We ran RPBE//rev-vdW-DF2 on orthorhombic Mo2C (remark: not checked against measurements) and found that its harmonic ΔG of formation at 200 °C is -0.151 eV atom⁻¹, its harmonic ΔG of formation at 300 °C is -0.152 eV atom⁻¹ and its harmonic ΔG of formation at 400 °C is -0.154 eV atom⁻¹.
When Magnéli phase V5O9 is calculated with r2SCAN+rVV10//rev-vdW-DF2 (remark: not checked against measurements; open d shells are described poorly without a U), the harmonic formation free energy at 200 °C relative to solid V and gaseous O2 at 1 bar is -2.428 eV atom⁻¹, the harmonic formation free energy at 300 °C relative to solid V and gaseous O2 at 1 bar is -2.367 eV atom⁻¹ and the harmonic formation free energy at 400 °C relative to solid V and gaseous O2 at 1 bar is -2.308 eV atom⁻¹.
When γ-ZrH (P42/mmc) is calculated with r2SCAN+rVV10//rev-vdW-DF2 (remark: not checked against measurements), the harmonic formation free energy at 200 °C relative to solid Zr and gaseous H2 at 1 bar is -0.316 eV atom⁻¹, the harmonic formation free energy at 300 °C relative to solid Zr and gaseous H2 at 1 bar is -0.279 eV atom⁻¹ and the harmonic formation free energy at 400 °C relative to solid Zr and gaseous H2 at 1 bar is -0.241 eV atom⁻¹.
When Nb2F5 (Im-3m) is calculated with r2SCAN+rVV10//rev-vdW-DF2 (remark: not checked against measurements; has imaginary modes; open d shells are described poorly without a U), the harmonic formation free energy at 200 °C relative to solid Nb and gaseous F2 at 1 bar is -2.739 eV atom⁻¹, the harmonic formation free energy at 300 °C relative to solid Nb and gaseous F2 at 1 bar is -2.679 eV atom⁻¹ and the harmonic formation free energy at 400 °C relative to solid Nb and gaseous F2 at 1 bar is -2.620 eV atom⁻¹.
When CrB-type NiB is calculated with RPBE//rev-vdW-DF2 (remark: not checked against measurements), the harmonic ΔG of formation at 200 °C is -0.246 eV atom⁻¹, the harmonic ΔG of formation at 300 °C is -0.249 eV atom⁻¹ and the harmonic ΔG of formation at 400 °C is -0.251 eV atom⁻¹.
We ran r2SCAN+rVV10//rev-vdW-DF2 on monoclinic MoF5 (No. 12) (remark: not checked against measurements; has imaginary modes; open d shells are described poorly without a U) and found that its harmonic formation free energy at 200 °C relative to solid Mo and gaseous F2 at 1 bar is -2.384 eV atom⁻¹, its harmonic formation free energy at 300 °C relative to solid Mo and gaseous F2 at 1 bar is -2.323 eV atom⁻¹ and its harmonic formation free energy at 400 °C relative to solid Mo and gaseous F2 at 1 bar is -2.262 eV atom⁻¹.
When monoclinic RhZn13 (No. 12) is calculated with RPBE//rev-vdW-DF2 (remark: not checked against measurements), the harmonic ΔG of formation at 200 °C is -0.119 eV atom⁻¹, the harmonic ΔG of formation at 300 °C is -0.118 eV atom⁻¹ and the harmonic ΔG of formation at 400 °C is -0.117 eV atom⁻¹.
We ran rev-vdW-DF2 on hexagonal Ni5P2 (No. 185) (remark: not checked against measurements; has imaginary modes) and found that its formation free energy at 200 °C with harmonic phonons, referenced to solid Ni and black phosphorus is -0.467 eV atom⁻¹, its formation free energy at 300 °C with harmonic phonons, referenced to solid Ni and black phosphorus is -0.470 eV atom⁻¹ and its formation free energy at 400 °C with harmonic phonons, referenced to solid Ni and black phosphorus is -0.472 eV atom⁻¹.